Calculated properties

surface reaction BHCl$_{2}$_ads → BCl$_{2}$_ads + H_ads on single-crystal Mo(321) by optB88-vdW//rev-vdW-DF2 (remark: the same calculation in rev-vdW-DF2 missed its lab check; a reactant or product has no intact minimum) -> intrinsic activation energy of the surface step, from the adsorbed reactant 0.58 eV, apparent activation energy relative to the gas-phase reactant -1.83 eV
reaction H2* → 2 H* on Al/Ni-terminated NiAl(110) precovered with 8.5 O per nm², 0.94 nm² cell by rev-vdW-DF2 (remark: this method missed its lab check on clean surfaces' barriers) -> intrinsic activation energy of the surface step, from the adsorbed reactant 0.41 eV, E$_{a}$,rev (from separately adsorbed products) 0.29 eV, apparent activation energy relative to the gas-phase reactant 0.33 eV, transition-state energy relative to that on the clean surface, both referenced to the gas phase 0.16 eV
ring-opening step cyclo[CCCHCHCH]* → CCHCHCHC* on Al/Ir-terminated IrAl(110) by rev-vdW-DF2 (remark: this method missed its lab check; the barrier may be too low, as DFT didn't follow the whole path) -> intrinsic activation energy of the surface step, from the adsorbed reactant 0.81 eV
reaction RuO(dmbd)* → Ru(dmbd)* + O* on Ru(10-11), dmbd: 2,3-dimethylbutadiene by r²SCAN+rVV10//rev-vdW-DF2 (remark: the same calculation in rev-vdW-DF2 missed its lab check; the barrier may be far too high, as the path may not begin at the reactant's lowest pose) -> intrinsic activation energy of the surface step, from the adsorbed reactant 0.49 eV
Ta(NH$_{3}$)Cl$_{3}$* → Ta(NH$_{2}$)Cl$_{3}$* + H* on the N-terminated ε-TaN(10-11) surface by optB88-vdW//rev-vdW-DF2 (remark: the same calculation in rev-vdW-DF2 missed its lab check; further bonds break past the saddle) -> intrinsic activation energy of the surface step, from the adsorbed reactant 0.70 eV
fragmentation SiICH$_{3}$(a) → CH$_{3}$(a) + SiI(a) on (210)-oriented TiSi with silicon termination (axis convention b < c < a) by r²SCAN+rVV10//rev-vdW-DF2 (remark: the same calculation in rev-vdW-DF2 missed its lab check) -> intrinsic activation energy of the surface step, from the adsorbed reactant 1.36 eV
surface reaction HCO_ads → CO_ads + H_ads on single-crystal W(110) by RPBE//rev-vdW-DF2 -> intrinsic activation energy of the surface step, from the adsorbed reactant 0.79 eV
the reaction (Cp)* → CHCHCHCHCH* on Ni/Si-terminated NiSi(111) by r²SCAN+rVV10//rev-vdW-DF2 (remark: the same calculation in rev-vdW-DF2 missed its lab check) -> intrinsic activation energy of the surface step, from the adsorbed reactant 1.63 eV
CH$_{3}$C(C)NC(CH$_{3}$)NC(CH$_{2}$)CH$_{2}$(a) → CH$_{3}$C(N)NC(CH$_{2}$)CH$_{2}$(a) + CH$_{3}$CC(a) on the copper (111) surface by optB88-vdW//rev-vdW-DF2 (remark: the same calculation in rev-vdW-DF2 missed its lab check) -> intrinsic activation energy of the surface step, from the adsorbed reactant 0.97 eV
surface reaction CH$_{3}$CHO_ads → CH$_{3}$CO_ads + H_ads on single-crystal Ir(111) by r²SCAN+rVV10//rev-vdW-DF2 (remark: the same calculation in rev-vdW-DF2 missed its lab check; the saddle is mainly another motion than the bond's breaking) -> intrinsic activation energy of the surface step, from the adsorbed reactant 0.18 eV, apparent activation energy relative to the gas-phase reactant -1.01 eV
SiHF* dissociation into SiH* and F* on Si-terminated C54 TiSi$_{2}$(111) with 17.6 Si adatoms per nm², 1.36 nm² cell by rev-vdW-DF2 (remark: this method missed its lab check on clean surfaces' barriers; the surface itself rearranges; the layer rearranges into a lower form than its reference; the layer has a lower arrangement that the search missed; the search may have missed a lower arrangement of the layer) -> intrinsic activation energy of the surface step, from the adsorbed reactant 1.26 eV
loss of one Cl atom from adsorbed Ti(NH)Cl$_{4}$ to the N/Ti-terminated TiN(100) surface, leaving Ti(NH)Cl$_{3}$* and Cl* by RPBE//rev-vdW-DF2 -> intrinsic activation energy of the surface step, from the adsorbed reactant 0.45 eV
surface reaction SiHCl$_{2}$_ads → SiHCl_ads + Cl_ads on single-crystal Rh(111) by r²SCAN+rVV10//rev-vdW-DF2 (remark: the same calculation in rev-vdW-DF2 missed its lab check; the slab's lower magnetic state isn't used) -> intrinsic activation energy of the surface step, from the adsorbed reactant 0.03 eV
loss of one H atom from adsorbed CH$_{2}$CH to the Al/Co-terminated CoAl(110) surface, leaving CH$_{2}$C* and H* by RPBE//rev-vdW-DF2 -> intrinsic activation energy of the surface step, from the adsorbed reactant 0.45 eV
CHCHCHCHC* → CHCHCHCH* + C* on Si-terminated tetragonal MoSi$_{2}$(112) by rev-vdW-DF2 (remark: this method missed its lab check; the surface itself rearranges; the barrier may be too low, as DFT didn't follow the whole path; the saddle is mainly another motion than the bond's breaking) -> intrinsic activation energy of the surface step, from the adsorbed reactant 2.41 eV
HI* → H* + I* on Si-terminated Mo$_{3}$Si(110) by rev-vdW-DF2 (remark: this method missed its lab check) -> intrinsic activation energy of the surface step, from the adsorbed reactant 0.10 eV, apparent activation energy relative to the gas-phase reactant -0.44 eV
dissociation of adsorbed Mo(NH$_{3}$)F$_{4}$ into adsorbed Mo(NH$_{3}$)F$_{3}$ and F on Mo/N-terminated β-Mo$_{2}$N(001) by optB88-vdW//rev-vdW-DF2 (remark: the same calculation in rev-vdW-DF2 missed its lab check) -> intrinsic activation energy of the surface step, from the adsorbed reactant 1.05 eV
reaction PF$_{2}$* → PF* + F* on Ru/Si-terminated CsCl-type RuSi(110) by RPBE//rev-vdW-DF2 -> intrinsic activation energy of the surface step, from the adsorbed reactant 0.86 eV
the reaction Al(C2H5)Cl2* → Al(C2H5)Cl* + Cl* on Al-terminated Al3Ti(110) by rev-vdW-DF2 (remark: this method missed its lab check) -> intrinsic activation energy of the surface step, from the adsorbed reactant 0.21 eV, apparent activation energy relative to the gas-phase reactant -1.62 eV
reaction CHNH$_{2}$* → NH$_{2}$* + CH* on Al-terminated γ-TiAl(110) by r²SCAN+rVV10//rev-vdW-DF2 (remark: the same calculation in rev-vdW-DF2 missed its lab check; the slab's lower magnetic state isn't used) -> intrinsic activation energy of the surface step, from the adsorbed reactant 0.53 eV
reaction AlH(dmap)* → Al(dmap)* + H* on Al-terminated θ-CuAl2(001), dmap: 1-dimethylamino-2-propoxide by rev-vdW-DF2 (remark: this method missed its lab check; the saddle has no imaginary mode on a rigid slab; the surface itself rearranges) -> intrinsic activation energy of the surface step, from the adsorbed reactant 0.61 eV
transfer of one chlorine atom from SiClN(C(CH$_{3}$)(NCH$_{3}$))(CH$_{3}$)* to the Si-terminated (011) face of RhSi (MnP structure, b < a < c) to leave SiN(C(CH$_{3}$)(NCH$_{3}$))(CH$_{3}$)* by RPBE//rev-vdW-DF2 (remark: the saddle has no imaginary mode on a rigid slab) -> intrinsic activation energy of the surface step, from the adsorbed reactant 0.23 eV
CHOH(ads) → CH(ads) + OH(ads) on PtSi(011) with Si termination, axes b < a < c by r²SCAN+rVV10//rev-vdW-DF2 (remark: the same calculation in rev-vdW-DF2 missed its lab check) -> intrinsic activation energy of the surface step, from the adsorbed reactant 0.71 eV